Simulation summary

| crystal | symmetry | case | theory | remark | result |
|---|---|---|---|---|---|
| CaLaAuGe | F-43m | neutral Ge self-interstitial, simulation box of 32 atoms | r²SCAN+SOC | - | density of states within about 0.4 eV of the Fermi level 0.342 states/eV per atom |
| Ta5As2P3 | P-6m2 | Ge substituting for As, 1 in 6 | MGGAC | - | density of states within about 0.4 eV of the Fermi level 0.246 states/eV per atom |
| RuIn2 | P4/mmm | neutral In vacancy, 24-atom cell | DFT (PBEsol) | - | density of states within about 0.4 eV of the Fermi level 0.540 states/eV per atom |
| Ti2ZnN MAX phase | - | Cr dopant on a Zn site, 1/8 substitution | DFT-LDA | - | density of states within about 0.4 eV of the Fermi level 0.635 states/eV per atom; spin polarisation near the Fermi level 3.79 %; net spin moment of the cell 2.78 μB; largest spin moment on one atom 2.724 μB |
| ordered SnSi2.5Ge1.5C2 | Cm | - | HISS | - | density of states within about 0.4 eV of the Fermi level 0.077 states/eV per atom |
| Ta2NbMoTe8 | Imm2 | P substituting for Te (site 4 of 4), 12.5% P | r²SCAN+rVV10 | doubtful: the cells may differ in a second way, such as a distortion that only some of them made, so their differences needn't come from the stated change | density of states within about 0.4 eV of the Fermi level 0.528 states/eV per atom |
| Pt7Cu | Fm-3m | Cd substituting for Cu, 1 in 4 | OFR2 | - | density of states within about 0.4 eV of the Fermi level 1.137 states/eV per atom |
| Sc4BiS2 | P21/m | Sn dopant on a Bi site, 1/4 substitution | DFT (PBEsol) | - | density of states within about 0.4 eV of the Fermi level 0.624 states/eV per atom |
| Au2ZnAgPd4In4 | Cm | - | DFT (PBEsol) | - | density of states within about 0.4 eV of the Fermi level 0.315 states/eV per atom |
| Ba3Sc2NbO9 | P-3m1 | neutral vacant Sc site, simulation box of 30 atoms | r2SCAN meta-GGA | - | density of states within about 0.4 eV of the Fermi level 0.869 states/eV per atom |
| RhCoZnGa | F-43m | neutral Ga on the Rh site, simulation box of 32 atoms | r2SCAN meta-GGA | - | density of states within about 0.4 eV of the Fermi level 0.382 states/eV per atom |
| spinel MgV2O4 | Fd-3m | Ca dopant on a vanadium site, dopant: Ca, 25% | mBEEF | not the ground state; doubtful: the cells may differ in a second way, such as a distortion that only some of them made, so their differences needn't come from the stated change | density of states within about 0.4 eV of the Fermi level 0.334 states/eV per atom |
| ZrNi2Cu | I4/mmm | - | SOGGA | - | density of states within about 0.4 eV of the Fermi level 0.447 states/eV per atom |
| ordered BaGa0.5Al0.5 | R3m | Cd dopant on a Ga site, 1/7 substitution | DFT (PBEsol) | - | density of states within about 0.4 eV of the Fermi level 0.982 states/eV per atom |
| La2IrPd | Fm-3m | - | DFT-LDA | - | density of states within about 0.4 eV of the Fermi level 0.610 states/eV per atom |
| Nb2C (diniobium carbide) | Pbcn | - | rev-vdW-DF2 | - | density of states within about 0.4 eV of the Fermi level 0.561 states/eV per atom |
| V3Ag2SbS6 | P-62m | - | DFT (PBEsol) | - | density of states within about 0.4 eV of the Fermi level 0.502 states/eV per atom |
| SrLaPd2As2 | P-3m1 | - | HSE06 hybrid DFT | doubtful | density of states within about 0.4 eV of the Fermi level 0.224 states/eV per atom |
| RbO8 | C2/m | - | optB88-vdW | doubtful: the average over energy may be far from the value at the Fermi level itself, and can even change the other way | density of states within about 0.4 eV of the Fermi level 0.409 states/eV per atom |
| SrCaMnBiO6 | Cm | - | DFT (PBEsol) | - | density of states within about 0.4 eV of the Fermi level 0.221 states/eV per atom; spin polarisation near the Fermi level 16.11 %; largest spin moment on one atom 2.683 μB; energy of mixing from Ca2MnBiO6 and Sr2MnBiO6 in the C2/m structure 5.342 meV/atom |
| WPt2 | Immm | In dopant on a W site, 1/9 substitution | DFT (PBEsol) | - | density of states within about 0.4 eV of the Fermi level 0.517 states/eV per atom |
| CaNi4Si6 | I-42m | Zn dopant on a Si site (8-fold site), 1/18 substitution | r2SCAN meta-GGA | - | density of states within about 0.4 eV of the Fermi level 0.336 states/eV per atom |
| Y3PdAg2 | P4/mmm | - | MN15-L | - | density of states within about 0.4 eV of the Fermi level 0.882 states/eV per atom |
| YPtNi | P31m | Fe dopant on a Ni site (next to 6 Pt and 3 Y), 1/9 substitution | DFT (PBEsol) | - | density of states within about 0.4 eV of the Fermi level 0.765 states/eV per atom; spin polarisation near the Fermi level -16.64 %; net spin moment of the cell 2.714 μB; largest spin moment on one atom 2.617 μB |
| Co8B3C | C2/m | - | r2SCAN meta-GGA | - | density of states within about 0.4 eV of the Fermi level 0.949 states/eV per atom |
| Fe3CoNi12 | P4/mmm | Cu dopant on a Ni site (site 1 of 5), dopant: Cu, 8.33% | r2SCAN meta-GGA | - | density of states within about 0.4 eV of the Fermi level 0.737 states/eV per atom; spin polarisation near the Fermi level -62.03 %; net spin moment of the cell 19.11 μB; largest spin moment on one atom 3.198 μB |
| Ir3RhIn4 | I4/mmm | neutral N interstitial, 32-atom cell | r2SCAN meta-GGA | - | density of states within about 0.4 eV of the Fermi level 0.482 states/eV per atom |
| MoReSn2S8 | P-6m2 | - | TASK | - | density of states within about 0.4 eV of the Fermi level 0.198 states/eV per atom |
| 1T-vanadium diselenide | P-3m1 | Cd dopant on a vanadium site, 1/9 substitution | rVV10 | - | density of states within about 0.4 eV of the Fermi level 0.729 states/eV per atom |
| Re3P4 | P-1 | neutral vacant Re site (6-fold site), simulation box of 35 atoms | DFT (PBEsol) | - | density of states within about 0.4 eV of the Fermi level 0.361 states/eV per atom |
| InPd4Bi3 | Imm2 | - | HSE06 hybrid DFT | - | density of states within about 0.4 eV of the Fermi level 0.368 states/eV per atom |
| Hf2ZrCr2N5 | R-3m | neutral vacant N site (next to 6 Cr), simulation box of 40 atoms | BEEF-vdW | - | density of states within about 0.4 eV of the Fermi level 0.361 states/eV per atom; spin polarisation near the Fermi level -4.83 %; net spin moment of the cell 17.98 μB; largest spin moment on one atom 2.400 μB |